Computed values

Crystal; Symmetry; System; Method; Remark; Result
zinc-blende GaP; F-43m; interstitial Al, charge +1, no free-carrier scattering; HSE06 (partly with r2SCAN force constants) + T-matrix and Boltzmann transport; "the same calculation in r2SCAN missed its lab check on dopants that give free carriers; the defect's scattering is probably a little low; may not be converged in the phonon mesh"; "threshold defect concentration (lowering the lattice thermal conductivity at 300 K by 10%) 1e+18 cm⁻³; threshold defect concentration (lowering the lattice thermal conductivity at 300 K by 50%) 2.3e+19 cm⁻³"
non-crystalline In–Ga–Zn oxide with [In]:[Ga]:[Zn] = 3:2:1; -; "Ga atom (bonded to 4 O; 3.26 Å from the defect) at an O vacancy holding one H (charge +1; as H on metal; the missing O was bonded to 2 In, 1 Ga and 1 Zn; nearest metals Ga at 1.8 Å, Zn at 2.1 Å, In at 2.2 Å, In at 2.5 Å and In at 3.4 Å)"; DFT-r2SCAN; "not checked against measurements; a learned potential made the glass; without the cell's charged background, about 0.2 eV higher per unit of positive charge; with the core hole its sign may differ"; "initial-state Ga 1s binding-energy shift (relative to its element's mean in the defect-free film) 0.08 eV; initial-state Ga 1s binding-energy shift (relative to the same atom without the defect) 0.03 eV"
amorphous phase of InGaZnO4 (3 K/ps quench); -; "In atom (bonded to 5 O; 3.94 Å from the defect) at an O vacancy with one H 2.1 Å away (charge -1; as H on metal; the missing O was bonded to 2 In, 1 Ga and 1 Zn; the metals nearest to the vacant site are In at 1.3 Å, In at 2.1 Å, Ga at 2.3 Å, Zn at 2.7 Å and Ga at 3.4 Å)"; DFT-r2SCAN; "such values missed their lab check, which had only other elements; a learned potential made the glass; metals trap two of the electrons, and in HSE06 such forms are almost never as stable as charge +1"; "quadrupole coupling C_Q of ¹¹⁵In 168 MHz; field-gradient asymmetry η 0.80"
α-cristobalite SiO2(101) surface with 4.9 single silanol groups per nm²; -; band of the symmetric C-H stretch of CH3 bonded to Si (3 modes per cell) at the reacting site before the step O-SiMe3* + Sn(NMe2)4 → O-Sn(NMe2)3* + SiMe3(NMe2) (earlier: SiMe3(NMe2) binds at O-H and loses NMe2 as HNMe2), 1.6 nm² cell; DFT-PBEsol; not checked against measurements; infrared intensity (per cell, field normal to the surface) 1.6 km/mol
magnesium oxide (MgO); -; Co_Mg, net spin 1 μB at charge +2 and 0 μB at charge +1; DFT-r2SCAN; "the spin is unsure; a lower electronic state was found; such barriers missed their lab check, and real ones can be far lower"; "classical capture barrier from the configuration-coordinate curves (hole capture at charge +1) 0.18 eV; Marcus capture barrier (hole capture at charge +1) 0.17 eV"
amorphous In-Ga-Zn oxide (In:Ga:Zn = 5:1:3); -; O atom (of those within 4 Å) whose 1s level changes most at an O vacancy holding one H (charge +1); LAK ΔSCF on r2SCAN geometries; "not checked against measurements; a learned potential made the glass; without the cell's charged background, about 0.2 eV higher per unit of positive charge; some sites aren't minima in HSE06; some sites include a lasting rearrangement of the glass"; "core-level O 1s binding-energy shift (relative to its element's mean in the defect-free film, mean over 18 sites) 0.08 eV; core-level O 1s binding-energy shift (relative to its element's mean in the defect-free film, lowest of 18 sites) -0.73 eV; core-level O 1s binding-energy shift (relative to its element's mean in the defect-free film, highest of 18 sites) 0.57 eV; core-level O 1s binding-energy shift (relative to its element's mean in the defect-free film, mean over the 4 sites where it's bonded to 3 In and 1 Zn) 0.03 eV"
reaction Ru(PhEt)(chd)* + O* → Ru(cyclo[C(CH2CH2)CHCHCHCHCH])(chd)* + OH* on Ru(10-15) precovered with 5.9 O per nm²; -; 1.69 nm² cell, PhEt: ethylbenzene, chd: 1,3-cyclohexadiene; r2SCAN+rVV10//rev-vdW-DF2; "the same calculation in rev-vdW-DF2 missed its lab check on clean surfaces' barriers; a bond is so stretched that an adsorbate may be little more than its pieces; the layer rearranges into a higher form than its reference, and a lower one may exist; the barrier may be far too high, as the path may not begin at the reactant's lowest pose; the search may have missed a lower arrangement of the layer"; activation barrier from the separately adsorbed reactants 2.33 eV
H3O⁺-mediated Si–O bond hydrolysis in Si(OSiH3)F2–OSiH3 (SiO2 cluster model) in aqueous solution; -; no further explicit waters, etchant at 1 mol/L, associative path; ωB97M-V/C-PCM//B3LYP-D4; "this method missed its lab check; a structure keeps a stray imaginary mode; with so few waters the separated reactants lie too high, so the etchant seems too reactive"; Gibbs energy of the reactant complex relative to the separated reactants (25 °C) 28.8 kJ/mol
monoclinic gallium oxide; -; Al_Ga-Be_Ga, charge +1, spin 1, on the Ga site with 4 O at a mean 1.84 Å and the Ga site with 6 O at a mean 2.00 Å, about C1 symmetry, nucleus: O with 1 Be at 1.80 Å and 2 Ga at 2.16 to 2.18 Å, with the most spin; PBEsol on HSE06 geometries; -; "isotropic ¹⁷O hyperfine coupling a -14.2 MHz; axial ¹⁷O hyperfine coupling b (A∥ = a + 2b) -44.9 MHz; quadrupole coupling eQVzz/h of ¹⁷O -7.83 MHz; net spin on the atom (in its Voronoi cell) 0.697 electrons"
aqueous cleavage of the Si-O bond of Si-OH at a corner of the cage Si4O6, whose other corners bear H (a cluster model of SiO2) by acid hydrolysis with H3O⁺; -; 3 further explicit waters, etchant at 1 mol/L, associative path; ωB97M-V/C-PCM//B3LYP-D4; "this method missed its lab check; probably too high, as the hydronium must stay beside the bond"; "Gibbs energy of the third intermediate relative to the separated reactants (adduct, 25 °C) 73.1 kJ/mol; Gibbs energy of the fourth transition state relative to the separated reactants (Si-O breaks, 25 °C) 74.7 kJ/mol; Gibbs energy of the product complex relative to the separated reactants (25 °C) 38.8 kJ/mol"
indium zinc oxide (amorphous, 2 In per 1 Zn); -; "Zn atom (bonded to 3 O; to 4 O without the defect; 2.95 Å from the defect) at interstitial H (charge -1; as a hydroxyl; nearest metals Zn at 2.5 Å, Zn at 2.6 Å, In at 2.7 Å, In at 2.8 Å and In at 2.9 Å)"; DFT-r2SCAN; "such values missed their lab check; a learned potential made the glass; metals trap two of the electrons, and in HSE06 such forms are almost never as stable as charge +1; includes a lasting rearrangement of the glass"; "quadrupole coupling C_Q of ⁶⁷Zn 48.3 MHz; field-gradient asymmetry η 0.48"
reaction 28/5 CuAl(s) + [CuCl]4(g) → 16/15 Cu9Al4(s) + 4/3 AlCl3(s); -; -; r2SCAN+rVV10//rev-vdW-DF2; this method missed its lab check, putting depositions too far uphill; "electronic reaction energy -7.50 eV; reaction free energy with each gas at 1 bar (200 °C) -6.22 eV; reaction free energy with each gas at 1 bar (300 °C) -5.97 eV; reaction free energy with each gas at 1 bar (400 °C) -5.73 eV"
cuprite cuprous oxide; -; Nb_Cu, with the pure elements as reservoirs; r2SCAN with HSE06 band edges; not checked against measurements; "formation energy with Fermi level in mid gap 0.06 eV; most stable charge with Fermi level in mid gap 0.00 e"
Sr5Ti4O13 in the Ruddlesden-Popper structure with 1 substitutional Hf on the Ti sublattice per 2-formula-unit cell; -; stress-free, space group C2; r2SCAN+rVV10; not checked against measurements; "effective coordination number of Ti 6; largest displacement of Ti from its ideal site 0.12 Å; mean bond length of Hf 2.053 Å; shortest bond of Hf 2.050 Å; effective coordination number of Hf 6; largest displacement of Hf from its ideal site 0.01 Å"
monoclinic zirconia; P2_1/c, no. 14; La_Zr-N_O, in its lowest form at each charge; DFT-r2SCAN; not checked against measurements; "lowest principal value of the elastic dipole (positive if it expands the crystal) (charge 0) 10.8 eV; middle principal value of the elastic dipole (positive if it expands the crystal) (charge 0) 17.8 eV; highest principal value of the elastic dipole (positive if it expands the crystal) (charge 0) 26.3 eV"
amorphous In-Ga-Zn oxide (In:Ga:Zn = 3:1:2); -; "In atom (bonded to 6 O; 3.68 Å from the defect) at interstitial H (charge -1; as a hydroxyl; nearest metals Ga at 2.3 Å, Zn at 2.6 Å, In at 2.7 Å, Ga at 2.8 Å and In at 2.8 Å)"; DFT-r2SCAN; "such values missed their lab check, which had only other elements; a learned potential made the glass; it may ionize in a larger cell; metals trap two of the electrons, and in HSE06 such forms are almost never as stable as charge +1; the sign means little, as η is near 1"; "quadrupole coupling C_Q of ¹¹⁵In -175 MHz; field-gradient asymmetry η 1"
gallium zinc oxide (amorphous, 2 Ga per 1 Zn); -; "O atom (bonded to 2 Ga and 1 Zn; 3.57 Å from the defect) at an O vacancy holding two H (charge 0; as two H on metals; the missing O was bonded to 2 Ga and 2 Zn; nearest metals Zn at 1.7 Å, Ga at 2.0 Å, Ga at 2.2 Å, Zn at 2.4 Å and Zn at 3.5 Å)"; DFT-r2SCAN; "not checked against measurements; a learned potential made the glass; with the core hole its sign may differ"; "initial-state O 1s binding-energy shift (relative to its element's mean in the defect-free film) 0.29 eV; initial-state O 1s binding-energy shift (relative to the same atom without the defect) 0.00 eV"
Si(100)-(2×1), with one H on each dimer atom; -; "N atom (in C4H12N2Sb; bonded to 2 C and Sb; one of 2 alike) of the adsorbed product of the step Si-H* + Sb(NMe2)3 → Si-Sb(NMe2)2* + HNMe2, coverage 0.85 per nm²"; PBEsol ΔSCF on r2SCAN+rVV10 geometries; "not checked against measurements; the product may have lower forms; less sure, as electrons probably drifted into a level that the hole pulls down"; core-level N 1s binding-energy shift (relative to N bonded to 2 C and Sb in gaseous Sb(NMe2)3) -0.88 eV
gallium zinc oxide (amorphous, 1 Ga per 5 Zn); -; "Ga atom (with a share of the trapped electrons; neighbours O at 1.86, 1.90 and 1.92 Å; nearest metal Ga at 2.55 Å; 1.46 Å from the defect) at an O vacancy (charge 0; the missing O was bonded to 2 Ga and 1 Zn; nearest metals Ga at 1.5 Å, Ga at 1.5 Å, Zn at 2.1 Å, Zn at 3.0 Å and Zn at 3.4 Å)"; DFT-r2SCAN; a learned potential made the glass; gain of s electrons in the atom's sphere (relative to the same atom without the defect) 0.07
reaction Mo((CH3)3CN)2(N(CH3)2)2* → Mo((CH3)3CN)2(N(CH3)2)* + N(CH3)2* on Mo(110) precovered with 2.3 (CH3)3CN per nm²; -; 1.75 nm² cell; harmonic transition-state theory on optB88-vdW//rev-vdW-DF2; "the same calculation in rev-vdW-DF2 missed its lab check on clean surfaces' barriers; may be too fast, as any rise to the separated fragments isn't counted"; "log10 of the forward rate constant in s⁻¹ (200 °C) 7.9; log10 of the forward rate constant in s⁻¹ (300 °C) 8.8; log10 of the forward rate constant in s⁻¹ (400 °C) 9.4; log10 of the reaction probability per collision from the gas (300 °C, if the layer doesn't block it) 0.0"
HF2⁻-induced splitting of the Si–N bond of the water-solvated silicon nitride cluster Si(NH2)2(OH)-NHSiH3; -; 4 further explicit waters, etchant at 1 mol/L, associative path; ωB97M-V/SMD//B3LYP-D4; "this method missed its lab check; in ωB97M-V/SMD it lies below a neighboring minimum, so is no barrier from that side"; "Gibbs energy of the third transition state relative to the separated reactants (H transfer, 25 °C) 29.6 kJ/mol; Gibbs energy of the fourth transition state relative to the separated reactants (Si-N breaks, 25 °C) 8.6 kJ/mol"
the aqueous oxidation of the Si-H bond of SiH(SiH3)(OH)-H (a cluster model of silicon) by H2O2; -; 3 further explicit waters, etchant at 1 mol/L, an alternative to the lowest path found, multistep oxidation; ωB97M-V/SMD//B3LYP-D4; "this method missed its lab check; probably too high, as this functional overestimates saddles with a long O-O bond"; Gibbs energy barrier at 25 °C (largest rise from the reactants or any minimum reached first) 132.5 kJ/mol
tetragonal lead titanate; -; Rh_Ti; DFT-HSE06; -; highest stable charge 1 e
indium arsenide (InAs); F-43m, no. 216; in compression along [100], other stresses relaxed; DFT-r2SCAN; -; "shortest In-As distance (among the unstrained crystal's neighbours, at the highest stress) 2.65 Å; longest In-As distance (among the unstrained crystal's neighbours, at the highest stress) 2.65 Å"